(100) tetragonal BaAg2Bi2 surface (space group P4/nmm, tetragonal), 9.9 Å film
functional: DFT (r2SCAN)
surface energy σ: 0.57 J m⁻²

WH (space group P-3m1)
functional: DFT (r2SCAN)
near-Fermi-level density of states (DOS, window half-width ≈ 0.4 eV): 0.351 states/eV per atom

orthorhombic CdSiAsP (space group I2_12_12_1, orthorhombic)
functional: vdW-DF-cx
remark: doubtful: it includes the strain energy of another functional's geometry
alloy formation enthalpy from the I-42d parent compounds CdSiP2 and CdSiAs2: 6.870 meV per atom

rhombohedral ordered Ba0.5Sr0.5Te (space group R3m, rhombohedral), antimony substituting for tellurium (SbTe) (site 2 of 2), 1 in 14
functional: hybrid DFT (HSE06)
remark: doubtful: the cell isn't fully relaxed
ΔE_sub: 2.78 eV

(110) chalcopyrite CuBSe2 surface, 7.4 Å film
functional: HISS
EA: 3.52 eV

Fe6PtNi2 (space group C2/m), (001) surface, 10.5 Å film
functional: DFT-PBEsol
theoretical band gap Eg: 0.00 eV

W7MoN8 (space group P2), neutral Mo-on-W antisite (site 3 of 4), 32-atom cell, from the pure elements
functional: DFT-PBEsol
defect formation energy: -0.53 eV

Mg2Ni3In3 (space group P63/mcm), neutral Ni-on-Mg antisite, 32-atom cell, from the pure elements
functional: DFT-PBEsol
defect formation energy: 0.46 eV

(11-20) hexagonal Zr4C2TeSe surface (space group P-6m2, hexagonal), 8.7 Å film
functional: HSEsol
theoretical band gap Eg: 0.00 eV

(010) orthorhombic Sn3Si6C surface (space group Imm2, orthorhombic), 5.9 Å film
functional: MGGAC
theoretical band gap Eg: 0.00 eV

(11-20) rhombohedral BaCa2Mg2In2 surface (space group R-3m, rhombohedral), 10.2 Å film
functional: DFT-PBEsol
E_vac − EF: 3.30 eV

Sc2ZrIn (space group I-4m2), (100) surface, 8.7 Å film
functional: MACE-MPA-0 (machine-learned potential)
surface energy σ: 1.25 J m⁻²

tetragonal MgZrRh (space group P4/nmm, tetragonal), lead substituting for magnesium (PbMg), 1 in 18
functional: DFT (LDA)
remark: doubtful: it includes the strain energy of another functional's geometry
ΔE_sub: 0.36 eV

tetragonal NaLiBa2Nb4O12 (space group I4/mmm, tetragonal)
functional: SevenNet-l3i5 (machine-learned potential)
bulk modulus B0: 117 GPa

SrRh2Sn2 (space group P4/nmm), (100) surface, 4.5 Å film
functional: PET-OMAD-S (machine-learned potential)
surface energy σ: 0.94 J m⁻²

KCrS2 (space group P-3m1), (10-10) surface, 6.2 Å film
functional: hybrid DFT (HSE06)
surface energy σ: 0.51 J m⁻²